Simulation summary

HfZrO4 (space group Pc), Mg on Hf's site next to Ta on Hf's site, polar orthorhombic phase, Hf and Zr in alternate (001) planes, charge -2, spin 1/2, about C1 symmetry, nucleus: Mg with 6 O at 2.07 to 2.30 Å, part of the defect, 3.59 Å from the atom with the most spin by DD-PBE0 on HSE06 geometries (remark: the sign means little, as η is near 1) -> ²⁵Mg nuclear quadrupole coupling constant -5.05 MHz
MgO (space group Fm-3m), Os on Mg's site, charge -1, spin 1/2, about D4h symmetry, nucleus: Mg with 6 O at 2.07 to 2.16 Å, 2.94 Å from the atom with the most spin, mean of 8 alike by PBEsol on HSE06 geometries -> ²⁵Mg nuclear quadrupole coupling constant 2.44 MHz, local spin population from Voronoi analysis 0.005 electrons
beta-Ga₂O₃ (space group C2/m), Mg_Ga–Sn_Ga, charge +1, spin 1/2, on the Ga site with 6 O at a mean 2.00 Å and the Ga site with 6 O at a mean 2.00 Å, about C1 symmetry, nucleus: Mg with 6 O at 1.98 to 2.12 Å, part of the defect, 2.12 Å from the atom with the most spin by DD-PBE0 on HSE06 geometries -> ²⁵Mg nuclear quadrupole coupling constant 7.81 MHz, local spin population from Voronoi analysis -0.003 electrons
rutile TiO2 (space group P42/mnm), Mg on Ti's site next to Mg on Ti's site, charge -1, spin 1/2, about C1 symmetry, nucleus: Mg with 6 O at 1.90 to 2.07 Å, part of the defect, 2.07 Å from the atom with the most spin by r2SCAN on HSE06 geometries (remark: this charge is never the stable one; the sign means little, as η is near 1) -> ²⁵Mg nuclear quadrupole coupling constant 4.06 MHz
α-GaN, Cd_Ga–Mg_Ga, charge 0, spin 1, about Cs symmetry, nucleus: Mg with 4 N at 2.02 to 2.06 Å, part of the defect, 2.06 Å from the atom with the most spin by r2SCAN on HSE06 geometries -> ²⁵Mg nuclear quadrupole coupling constant 6.67 MHz, local spin population from Voronoi analysis 0.001 electrons
wurtzite AlN (space group P63mc), Mg on Al's site next to S on N's site, charge +1, spin 1/2, about Cs symmetry, nucleus: Mg with 4 N at 1.97 to 2.41 Å and 1 S at 2.35 Å, part of the defect, 2.12 Å from the atom with the most spin by r2SCAN on HSE06 geometries -> ²⁵Mg nuclear quadrupole coupling constant -18.5 MHz, local spin population from Voronoi analysis 0.025 electrons
beta-Si₃N₄, Ge_Si–Mg_Si, charge -1, spin 1/2, about Cs symmetry, nucleus: Mg with 4 N at 1.92 to 2.00 Å, part of the defect, 2.0 Å from the atom with the most spin by PBEsol on HSE06 geometries -> ²⁵Mg nuclear quadrupole coupling constant 8.42 MHz, local spin population from Voronoi analysis -0.001 electrons
theta-Al2O3 (space group C2/m), Mg on Al's site, charge +1, spin 1, on the Al site with 6 O at a mean 1.93 Å, about Cs symmetry, nucleus: Mg with 6 O at 1.94 to 2.12 Å, part of the defect, 2.11 Å from the atom with the most spin by DD-PBE0 on HSE06 geometries -> ²⁵Mg nuclear quadrupole coupling constant -10.7 MHz, local spin population from Voronoi analysis -0.007 electrons
zinc-blende GaP (space group F-43m), Mg on Ga's site next to a vacancy of P, charge -1, spin 1/2, about Cs symmetry, nucleus: Mg with 3 P at 2.52 to 2.55 Å, part of the defect, 3.28 Å from the atom with the most spin by DD-PBE0 on HSE06 geometries -> ²⁵Mg nuclear quadrupole coupling constant 5.21 MHz, local spin population from Voronoi analysis 0.047 electrons
monoclinic HfO₂, Mg_Hf–Zr_Hf, charge -1, spin 1/2, about C1 symmetry, nucleus: Mg with 6 O at 2.02 to 2.24 Å, part of the defect, 2.17 Å from the atom with the most spin by DFT-HSE06 (remark: this charge is never the stable one) -> ²⁵Mg nuclear quadrupole coupling constant 4.69 MHz, asymmetry parameter η 0.15, local spin population from Voronoi analysis -0.004 electrons, l = 0 projected spin population in the atom's PAW sphere -0.001 electrons, integrated p spin density inside the atomic PAW sphere -0.001 electrons
hexagonal BN, point defect Mg_B, at the measured lattice, charge 0, spin 1/2, about C1 symmetry, nucleus: Mg with 4 N at 1.90 to 2.17 Å, part of the defect, 1.99 Å from the atom with the most spin by r2SCAN on HSE06 geometries -> ²⁵Mg nuclear quadrupole coupling constant 10.4 MHz, local spin population from Voronoi analysis 0.003 electrons
monoclinic ZrO2 (space group P21/c), Mg on Zr's site next to Y on Zr's site, charge 0, spin 1/2, about C1 symmetry, nucleus: Mg with 6 O at 1.98 to 2.30 Å, part of the defect, 2.3 Å from the atom with the most spin by DFT-HSE06 -> ²⁵Mg nuclear quadrupole coupling constant 4.77 MHz, asymmetry parameter η 0.88, local spin population from Voronoi analysis 0.002 electrons